Within r2SCAN+U, BaYCuFeO5 (I4/mmm) is found to have a formation enthalpy of -2.5 eV atom⁻¹.

cesium thallium iron fluoride (Cs2TlFeF6) (Fm-3m) was studied in r2SCAN+U, where its formation enthalpy equals -2.7 eV atom⁻¹.

Within r2SCAN+rVV10, NiCoMnMo4B7N7SeS7Cl6 (P3) is found to have a formation enthalpy of -1.2 eV atom⁻¹.

molybdenum chromium carbide (Mo3CrC3) (Amm2) was studied in r2SCAN, where its formation enthalpy equals -0.1 eV atom⁻¹.

Within r2SCAN+U, copper nickel oxide (Cu3NiO5) (P-1) is found to have a formation enthalpy of -0.8 eV atom⁻¹.

Within r2SCAN, barium tin nitride (Ba3Sn3N4) (C2) (spin-restricted) is found to have a formation enthalpy of -0.5 eV atom⁻¹.

Within r2SCAN+rVV10, BiSc2Se5 (C2/m) is found to have a formation enthalpy of -1.3 eV atom⁻¹.

indium molybdenum oxide (InMoO3) (Cm) was studied in r2SCAN, where its formation enthalpy equals -1.8 eV atom⁻¹.

YInTiO5 (Pnma) was studied in r2SCAN, where its formation enthalpy equals -3.1 eV atom⁻¹.

AgScTe3 (Pnma) (no spin) was studied in r2SCAN+rVV10, where its formation enthalpy equals -0.7 eV atom⁻¹.

copper silicide (CuSi3) (Cmmm) was studied in r2SCAN, where its formation enthalpy equals 0.0 eV atom⁻¹.

Within r2SCAN, Li5BiO (P212121) is found to have a formation enthalpy of -1.2 eV atom⁻¹.

Within r2SCAN, Ca3SiO (Pnma) is found to have a formation enthalpy of -1.6 eV atom⁻¹.

Within optB86b-vdW, CO2 (P21) is found to have a formation enthalpy of -1.1 eV atom⁻¹.

Within r2SCAN, Cu5RuO4 (P-1) is found to have a formation enthalpy of -0.6 eV atom⁻¹.

Within r2SCAN, tungsten germanide (W3Ge2) (I4/mmm) is found to have a formation enthalpy of 0.1 eV atom⁻¹.

Within r2SCAN, Li2MnGe (I4/mmm) is found to have a formation enthalpy of -0.2 eV atom⁻¹.

Within r2SCAN+rVV10, Li16Ba3Te11 (P4/mmm) is found to have a formation enthalpy of -1.3 eV atom⁻¹.

scandium iridium boride (Sc6Ir2B) (Fm-3m) was studied in r2SCAN, where its formation enthalpy equals -0.3 eV atom⁻¹.

Within r2SCAN+U, copper nickel hafnium oxide (Cu2NiHfO6) (R3) is found to have a formation enthalpy of -1.6 eV atom⁻¹.

Within r2SCAN+rVV10, CoCu2GeAs3 (Pc) is found to have a formation enthalpy of 0.0 eV atom⁻¹.

Within r2SCAN+rVV10, zinc aluminum titanium sulfide (ZnAl2TiS6) (Imma) (spin-restricted) is found to have a formation enthalpy of -1.3 eV atom⁻¹.

Measurements on AgInSe2 (I-42d) find a formation enthalpy of -241.8 kJ/mol. AgInSe2 (R-3m) was studied in r2SCAN, where its formation enthalpy equals -0.5 eV atom⁻¹.

lead gold oxide (PbAu2O5) (Pmn2_1) was studied in r2SCAN+rVV10, where its formation enthalpy equals -0.5 eV atom⁻¹.

manganese zinc germanide (Mn3Zn2Ge5) (Amm2) was studied in r2SCAN, where its formation enthalpy equals 0.0 eV atom⁻¹.

LaCo2As3 (Pmmn) was studied in r2SCAN+rVV10, where its formation enthalpy equals -0.7 eV atom⁻¹.

Within r2SCAN, Sc5C3As (Pnnm) (spin-restricted) is found to have a formation enthalpy of -0.8 eV atom⁻¹.

Within r2SCAN, intermetallic TaCo3 (Pmma) is found to have a formation enthalpy of 0.0 eV atom⁻¹.

Within r2SCAN, barium hafnium rhenium nitride (Ba2HfReN5) (P4/nmm) is found to have a formation enthalpy of -1.0 eV atom⁻¹.

Within r2SCAN, Au2InSn2Si3 (P3m1) is found to have a formation enthalpy of 0.0 eV atom⁻¹.

TiW8Mn (R-3m) was studied in r2SCAN, where its formation enthalpy equals 0.0 eV atom⁻¹.

strontium aluminum sulfide (Sr2AlS3) (C2) was studied in r2SCAN, where its formation enthalpy equals -1.9 eV atom⁻¹.